Computed values

TiCl$_{4}$ on the bare InP(110) surface (0.68 intact molecules per nm²) was studied in ωB97M-V//r2SCAN+rVV10 (remark: the same calculation in r2SCAN+rVV10 missed its lab check), where its adsorbate binding energy E$_{b}$ (more negative = stronger binding) equals -1.28 eV.
Within r2SCAN+rVV10, acetone adsorbed on amorphous Al2O3 with 7.2 OH per nm² (0.90 intact molecules per nm²) (remark: not checked against measurements; one small patch, and a learned potential made the glass; the surface is metastable, as it has a lower form) is found to have an adsorbate binding energy E$_{b}$ (more negative = stronger binding) of -1.17 eV.